First-principles data

Within HSEsol, orthorhombic NiCu (#62) is found to have a N(E) within ~0.4 eV of E<sub>F</sub> of 0.286 states/eV per atom, a spin polarization near E<sub>F</sub> of -17.68 % and a maximum local spin moment of 0.917 μ_B.
A neutral O interstitial in Ti5Sn3O (P63/mcm) (36-atom cell) was studied in DFT-HSE06, where its N(E) within ~0.4 eV of E<sub>F</sub> equals 0.442 states/eV per atom.
Within DFT-r2SCAN, Ir substituting for Co in CoSn2 (I4/mcm) (1 in 8) is found to have a N(E) within ~0.4 eV of E<sub>F</sub> of 0.468 states/eV per atom.
Within DFT (LDA), Ta2VRu5 (Pbam) is found to have a N(E) within ~0.4 eV of E<sub>F</sub> of 0.584 states/eV per atom.
Within r2SCAN+rVV10, neutral v<sub>Ni</sub> in cubic Ca<sub>3</sub>Ni<sub>4</sub>Sn<sub>4</sub> (#217) (periodic cell with 33 atoms) is found to have a N(E) within ~0.4 eV of E<sub>F</sub> of 0.578 states/eV per atom.
A neutral Rh-on-Au antisite in YRhAu2 (P4/mmm) (32-atom cell) was studied in r2SCAN+SOC (remark: doubtful), where its N(E) within ~0.4 eV of E<sub>F</sub> equals 0.275 states/eV per atom.
Zn<sub>Al</sub> (next to 2 Ir and 6 Rh) in monoclinic IrRh<sub>5</sub>Al<sub>6</sub> (#12) (1-in-18 replacement) was studied in BEEF-vdW, where its N(E) within ~0.4 eV of E<sub>F</sub> equals 0.299 states/eV per atom.
Neutral Sc<sub>Zr</sub> in hexagonal Sc<sub>3</sub>Zr<sub>3</sub>FeBi<sub>2</sub> (#189) (periodic cell with 27 atoms) was studied in optB88-vdW (remark: doubtful: the cells may differ in a second way, such as a distortion that only some of them made, so their differences needn't come from the stated change), where its N(E) within ~0.4 eV of E<sub>F</sub> equals 1.046 states/eV per atom.
Within r2SCAN+D3(BJ), neutral Sn<sub>Ta</sub> in trigonal TaSnS<sub>2</sub>Se<sub>2</sub> (#164) (periodic cell with 24 atoms) is found to have a N(E) within ~0.4 eV of E<sub>F</sub> of 0.253 states/eV per atom.
Within OFR2, Zr<sub>Y</sub> in trigonal YScPt (#157) (1-in-9 replacement) is found to have a N(E) within ~0.4 eV of E<sub>F</sub> of 0.942 states/eV per atom.
Within DFT-r2SCAN, a neutral Cu vacancy in ZrCu2Zn (Fm-3m) (32-atom cell) is found to have a N(E) within ~0.4 eV of E<sub>F</sub> of 0.417 states/eV per atom.
Within DFT-HSE06, Pt substituting for Ir in Y2IrPd3Ga4 (P-4m2) (1 in 4) is found to have a N(E) within ~0.4 eV of E<sub>F</sub> of 0.430 states/eV per atom.
tetragonal Pd<sub>2</sub>AuGa<sub>2</sub> (#127) was studied in BEEF-vdW, where its N(E) within ~0.4 eV of E<sub>F</sub> equals 0.302 states/eV per atom.
Within LDA (VWN), the (010) surface of TiIr (Cmcm) (12.2 Å film) is found to have a N(E) within ~0.4 eV of E<sub>F</sub> of 1.026 states/eV per atom.
IrO2 (P42/mnm) was studied in vdW-DF-cx, where its N(E) within ~0.4 eV of E<sub>F</sub> equals 0.473 states/eV per atom.
Within DFT-PBEsol, neutral v<sub>F</sub> (site 1 of 2) in orthorhombic CsAgF<sub>3</sub> (#65) (periodic cell with 30 atoms) is found to have a N(E) within ~0.4 eV of E<sub>F</sub> of 0.268 states/eV per atom.
Within DFT-PBEsol, Ti<sub>5</sub>C<sub>3</sub>Si<sub>2</sub> MAX phase is found to have a N(E) within ~0.4 eV of E<sub>F</sub> of 0.323 states/eV per atom.
Within optB88-vdW, triclinic CuAgBrCl<sub>3</sub> (#1) is found to have a N(E) within ~0.4 eV of E<sub>F</sub> of 0.640 states/eV per atom.
MgZrGa6 (P4/mmm) was studied in DFT-PBEsol, where its N(E) within ~0.4 eV of E<sub>F</sub> equals 0.363 states/eV per atom.
Hf<sub>Ta</sub> in tetragonal TaVAl<sub>6</sub> (#123) (1-in-4 replacement) was studied in MS1, where its N(E) within ~0.4 eV of E<sub>F</sub> equals 0.242 states/eV per atom.
monoclinic Nb<sub>2</sub>CSe<sub>2</sub> (#12) was studied in rVV10, where its N(E) within ~0.4 eV of E<sub>F</sub> equals 0.273 states/eV per atom.
Within r2SCAN+rVV10, tetragonal Ca<sub>2</sub>MnPt<sub>4</sub>Ga<sub>3</sub> (#115) is found to have a N(E) within ~0.4 eV of E<sub>F</sub> of 0.378 states/eV per atom, a spin polarization near E<sub>F</sub> of -3.72 % and a maximum local spin moment of 4.129 μ_B.
Ru<sub>Ir</sub> (site 1 of 2) in orthorhombic Ir<sub>2</sub>Si (#62) (1-in-16 replacement) was studied in DFT-r2SCAN, where its N(E) within ~0.4 eV of E<sub>F</sub> equals 0.430 states/eV per atom.
Within DFT-PBEsol, Cd<sub>Sb</sub> in orthorhombic Pd<sub>7</sub>SnSb<sub>2</sub> (#69) (1-in-6 replacement) is found to have a N(E) within ~0.4 eV of E<sub>F</sub> of 0.327 states/eV per atom.
Within r2SCAN+D3(BJ), ScPt7 (Fm-3m) is found to have a N(E) within ~0.4 eV of E<sub>F</sub> of 0.886 states/eV per atom.
triclinic Pd<sub>8</sub>Al<sub>7</sub>Ir (#1) (middle impurity pair) was studied in DFT-PBEsol (remark: doubtful: the average over energy may be far from the value at the Fermi level itself, and can even change the other way), where its N(E) within ~0.4 eV of E<sub>F</sub> equals 0.396 states/eV per atom.
Within DFT-HSE06, Ge<sub>Al</sub> (13-fold site) in tetragonal Co<sub>3</sub>CuAl<sub>4</sub> (#123) (1-in-16 replacement) (remark: doubtful: the cells may be in different spin or electronic states, so their differences needn't come from the stated change) is found to have a N(E) within ~0.4 eV of E<sub>F</sub> of 0.253 states/eV per atom and a total spin magnetic moment of the cell of 8.625 μ_B.
Within DFT (LDA), SrGa2Al (Pnma) is found to have a N(E) within ~0.4 eV of E<sub>F</sub> of 0.337 states/eV per atom.
Within mBEEF, tetragonal Ta<sub>2</sub>V<sub>2</sub>GeSi (#99) is found to have a N(E) within ~0.4 eV of E<sub>F</sub> of 0.525 states/eV per atom.
A neutral F vacancy (6-fold site) in Cs2HgF5 (P4/mmm) (32-atom cell) was studied in HSE12s, where its N(E) within ~0.4 eV of E<sub>F</sub> equals 0.360 states/eV per atom.
Within DFT-r2SCAN, Al<sub>Co</sub> (16-fold site) in rhombohedral FeCo<sub>2</sub> (#160) (1-in-16 replacement) is found to have a N(E) within ~0.4 eV of E<sub>F</sub> of 0.771 states/eV per atom, a spin polarization near E<sub>F</sub> of -64.36 %, a total spin magnetic moment of the cell of 49.48 μ_B and a maximum local spin moment of 3.130 μ_B.
A neutral Ir vacancy in ScIrBi (F-43m) (24-atom cell) was studied in MS0, where its N(E) within ~0.4 eV of E<sub>F</sub> equals 0.734 states/eV per atom.